According to DFT-r2SCAN, vacancy-mediated lithium diffusion on the calcium sublattice in calcium fluoride (Fm-3m) (fluorite-type, 3- charge state) (remark: The guest and the vacancy have formal charges of one sign, so they may repel, and be kept together only by the definition) has a migration barrier for 3D percolation of 1.73 eV.

According to r²SCAN+U, the (0 2 1) surface plane of Mn2 Nb2 O7 (C2/m) (terminated by O over O, from the bulk band edges) has an E_vac − E_CBM of 4.4 eV.